Simulation summary

| Compound | Symmetry | System | Theory | Workfunction [eV] |
|---|---|---|---|---|
| W2Re10C7 | P-6m2 | (0001) surface | DFT (r2SCAN) | 5.9 |
| C21N (001) surface | P-1, no. 2 | - | r2SCAN+rVV10 | 3.5 |
| VRu3Si2 (001) surface | P4/nmm, no. 129 | - | DFT (r2SCAN) | 4.8 |
| Bi2Sb2S3 (10-17) surface | R-3m, no. 166 | - | r2SCAN+rVV10 | 4.3 |